First-principles data

Formula & Functional & Remark & Result \\
\hline
film of osmium(0001) on baddeleyite-type zirconia(111) & r2SCAN+rVV10 with HSE06 band edges & - & electron barrier 1.76 eV \\
molybdenum mononitride–boron phosphide (110) interface & r2SCAN with HSE06 band edges & this method failed a lab check: a barrier's change between two contacts on one III–V crystal; this method failed a lab check: a barrier's change between two nitrides or other such compounds on Si or Ge & electron barrier 1.18 eV; hole barrier 0.76 eV \\
PtCoO₂(011̄2)/InGaP₂(100) [zincblende (110)] Schottky contact & r2SCAN+rVV10 with HSE06 band edges & this method failed a lab check: a barrier's change between two metals on one substrate & electron barrier 0.85 eV; hole barrier 0.93 eV \\
rhodium silicide–silicon(111) interface, with interfacial Sb & r2SCAN with HSE06 band edges & this method failed its lab check & electron barrier 0.31 eV; hole barrier 0.81 eV \\
Pd3P on Si(110) & r2SCAN with HSE06 band edges & this method failed its lab check & electron barrier 0.57 eV; hole barrier 0.55 eV \\
amorphous tantalum pentoxide/InGaAs₂ interface & r2SCAN with hybrid band edges & a learned potential made the glass; this method failed its lab check & electron barrier 2.095 eV; hole barrier 3.063 eV \\
Fd-3m YRh2(110) on F-43m LuNiSb(110) & r2SCAN+rVV10 with HSE06 band edges & this method failed a lab check: a barrier's change between two metals on one substrate & electron barrier 0.39 eV; hole barrier -0.05 eV \\
Pm-3m YbIn(100) on Pnna GeAsSe(001) & r2SCAN+rVV10 with HSE06 band edges & this method failed a lab check: a barrier's change between two metals on one substrate & electron barrier 1.43 eV; hole barrier 0.85 eV \\